Calculated properties

β′-diarsenic tritelluride by r2SCAN+rVV10 -> E_above_hull 16 meV per atom, E_coh 2.72 eV atom⁻¹, theoretical density 6.18 g/cc, ΔHf (incl. SOC) 0.012 eV atom⁻¹; vs observed: As2Te3 (C2/m): cohesive energy 2.64 eV per atom (heats of formation); As2Te3 (monoclinic, C2/m): density 6 g/cm³ (single crystal, 293 K), formation enthalpy -37.7 kJ/mol, or -0.0781 eV/atom (298.15 K)
(100) orthorhombic RhMg4La surface (space group No. 51), outermost layer a half-occupied layer of Mg, subsurface Mg and LaMgRh by r²SCAN -> surface energy γ 0.93 J/m²
2H-WSe2 (space group P63/mmc), Nb on W's site next to P on Se's site by r²SCAN -> association energy ((Nb_W-P_Se)^1- formed from Nb_W^1- + P_Se^0, isolated defects minus complex) -0.20 eV, association energy ((Nb_W-P_Se)^2- formed from Nb_W^1- + P_Se^1-, isolated defects minus complex) -0.63 eV
(111) cubic Co4MgTb surface (space group No. 216), outermost layer Co, subsurface Mg by r²SCAN -> work function Φ 3.46 eV